Simulation summary

Calculations on trigonal Ca3Ag2Sn2P4 [P-3m1, No. 164] with rev-vdW-DF2 yield a formation energy from the elements of -0.65 eV/atom.